Calculated properties

monoclinic TaNbO5 (P2/m, no. 10), neutral antisite tantalum on the niobium sublattice, supercell of 28 atoms
functional: r2SCAN
mean outward relaxation of the nearest neighbours around the defect: -0.008 Å
largest atomic shift in the host crystal: 0.171 Å

rhombohedral HgZn2S3 (R3, no. 146), neutral mercury-site vacancy (site 1 of 2), supercell of 24 atoms
functional: r2SCAN
mean outward relaxation of the nearest neighbours around the defect: -0.163 Å
largest atomic shift in the host crystal: 0.173 Å